First-principles data

Task: estimate the optB88-vdW on rev-vdW-DF2 geometries result for an ordered monolayer of the thiol C2H6S (R-SH → RS* + ½ H2, R = ethyl) on bare Ir(111) (4.49 molecules per nm², 2 per cell) (remark: not checked against measurements; noisy by about 0.05 eV).
Answer: Φ_bare 5.77 eV

Q: What does BEEF-vdW on rev-vdW-DF2 geometries give for an ordered monolayer of the carboxylic acid C8H8O2 (R-COOH → RCOO* + ½ H2, R = benzyl) on clean tantalum (110) surface (surface density 3.72 molecules per nm², 2 in each cell) (remark: not checked against measurements)?
A: The Φ_bare is 5.01 eV.

Q: What does optB88-vdW on rev-vdW-DF2 geometries give for an ordered monolayer of the thiol C7H8S (R-SH → RS* + ½ H2, R = benzyl) on clean TiN(100) (surface density 3.2 molecules per nm², 2 in each cell) (remark: not checked against measurements; noisy by about 0.05 eV)?
A: The Φ_bare is 3.19 eV.

Task: estimate the optB88-vdW on rev-vdW-DF2 geometries result for an ordered monolayer of the thiol C6H5F9S (R-SH → RS* + ½ H2, R = 1H,1H,2H,2H-perfluorohexyl) on clean gold (111) surface (surface density 2.75 molecules per nm², 1 in each cell) (remark: not checked against measurements; noisy by about 0.05 eV; without the herringbone reconstruction).
Answer: Φ_bare 5.49 eV

Task: estimate the r²SCAN+rVV10 on rev-vdW-DF2 geometries result for an ordered monolayer of the alkyne C6H10 (R-C≡CH → RCC* + ½ H2, R = butyl) on clean platinum (111) surface (surface density 4.28 molecules per nm², 2 in each cell) (remark: not checked against measurements).
Answer: Φ_bare 5.84 eV

Task: estimate the rev-vdW-DF2 result for an ordered monolayer of the phosphonic acid C18H39O3P (R-PO(OH)2 → RPO3H* + ½ H2, R = octadecyl) on clean copper (110) surface (surface density 3.19 molecules per nm², 2 in each cell) (remark: not checked against measurements).
Answer: Φ_bare 4.73 eV

Q: What does optB88-vdW on rev-vdW-DF2 geometries give for an ordered monolayer of the thiol C11H25NS (R-SH → RS* + ½ H2, R = 11-aminoundecyl) on bare Ni(111) (5.5 molecules per nm², 2 per cell) (remark: not checked against measurements; noisy by about 0.05 eV)?
A: The Φ_bare is 5.39 eV.

Q: What does optB88-vdW on rev-vdW-DF2 geometries give for an ordered monolayer of the thiol C11H22S (R-SH → RS* + ½ H2, R = undec-10-enyl) on bare Co(0001) (4.76 molecules per nm², 1 per cell) (remark: not checked against measurements; noisy by about 0.05 eV)?
A: The Φ_bare is 5.24 eV.

Task: estimate the rev-vdW-DF2 result for an ordered monolayer of the amine C6H7N (R-NH2 → RNH2*, R = phenyl) on bare RuO2(110) (5.1 molecules per nm², 2 per cell) (remark: not checked against measurements; r2SCAN+rVV10's magnetism here may be an artefact).
Answer: Φ_bare 5.68 eV

Task: estimate the optB88-vdW on rev-vdW-DF2 geometries result for an ordered monolayer of the carboxylic acid C11H5F17O2 (R-COOH → RCOO* + ½ H2, R = 1H,1H,2H,2H-perfluorodecyl) on clean θ-TaN(0001) (Ta-terminated) (surface density 3.84 molecules per nm², 2 in each cell) (remark: not checked against measurements; noisy by about 0.05 eV).
Answer: Φ_bare 5.26 eV

Task: estimate the BEEF-vdW on rev-vdW-DF2 geometries result for an ordered monolayer of the amine C18H39N (R-NH2 → RNH2*, R = octadecyl) on bare CoSi2(111), ending in a Si-Co-Si trilayer (surface density 4.1 molecules per nm², 2 in each cell) (remark: not checked against measurements).
Answer: Φ_bare 5.37 eV

Q: What does r²SCAN+rVV10 on rev-vdW-DF2 geometries give for an ordered monolayer of the carboxylic acid C13H23F3O2 (R-COOH → RCOO* + ½ H2, R = 12,12,12-trifluorododecyl) on bare Al(111) (4.15 molecules per nm², 2 per cell) (remark: not checked against measurements)?
A: The Φ_bare is 4.15 eV.

Q: What does rev-vdW-DF2 give for an ordered monolayer of the amine C8H19N (R-NH2 → RNH2*, R = octyl) on bare Ag(111) (3.97 molecules per nm², 2 per cell) (remark: not checked against measurements)?
A: The Φ_bare is 4.78 eV.

Q: What does optB88-vdW on rev-vdW-DF2 geometries give for an ordered monolayer of the thiol C8H18S (R-SH → RS* + ½ H2, R = octyl) on clean niobium (110) surface (surface density 3.72 molecules per nm², 2 in each cell) (remark: not checked against measurements; noisy by about 0.05 eV)?
A: The Φ_bare is 4.71 eV.

Task: estimate the optB88-vdW on rev-vdW-DF2 geometries result for an ordered monolayer of the amine C8H19N (R-NH2 → RNH2*, R = octyl) on bare ZrN(100) (3.82 molecules per nm², 2 per cell) (remark: not checked against measurements; noisy by about 0.05 eV).
Answer: Φ_bare 2.70 eV

Task: estimate the rev-vdW-DF2 result for an ordered monolayer of the phosphonic acid C10H6F17O3P (R-PO(OH)2 → RPO3H* + ½ H2, R = 1H,1H,2H,2H-perfluorodecyl) on clean titanium (0001) surface (surface density 2.69 molecules per nm², 1 in each cell) (remark: not checked against measurements; r2SCAN+rVV10's magnetism here may be an artefact).
Answer: Φ_bare 4.56 eV

Task: estimate the rev-vdW-DF2 result for an ordered monolayer of the amine C8H19N (R-NH2 → RNH2*, R = octyl) on clean β-Mo₂N (001) surface (surface density 3.69 molecules per nm², 2 in each cell) (remark: not checked against measurements; r2SCAN+rVV10's magnetism here may be an artefact).
Answer: Φ_bare 4.13 eV

Q: What does rev-vdW-DF2 give for an ordered monolayer of the amine C8H19N (R-NH2 → RNH2*, R = octyl) on bare (001) face of tetragonal W₂N adopting the β-Mo₂N structure (surface density 5.46 molecules per nm², 1 in each cell) (remark: not checked against measurements)?
A: The Φ_bare is 4.23 eV.

Q: What does optB88-vdW on rev-vdW-DF2 geometries give for an ordered monolayer of the alkyne C14H26 (R-C≡CH → RCC* + ½ H2, R = dodecyl) on clean NiAl(110) (surface density 4.33 molecules per nm², 1 in each cell) (remark: not checked against measurements; noisy by about 0.05 eV)?
A: The Φ_bare is 4.92 eV.